Calculated properties

| compound | system | theory | remark | standard deviation (1σ) of the O K-edge absorption centroid shift over 32 sites [eV] | O K-edge absorption centroid shift relative to the same atom without the defect, averaged over the 11 sites coordinated by 2 Ga and 1 Zn [eV] | centroid shift of the O K-edge X-ray absorption, same atom with versus without the defect, mean over 13 sites bonded to 3 Ga [eV] | O K-edge absorption centroid shift relative to the same atom without the defect, averaged over the 3 sites coordinated by 1 Ga and 3 Zn [eV] |
|---|---|---|---|---|---|---|---|
| amorphous Ga-Zn-O with Ga:Zn = 2:1 | O atom (of those within 4 Å) whose 1s level changes most at an O vacancy (charge 0) | LAK with a full core hole on r2SCAN geometries | such values missed their lab check; a learned potential made the glass; some sites include a lasting rearrangement of the glass | 0.17 | 0.11 | 0.02 | -0.21 |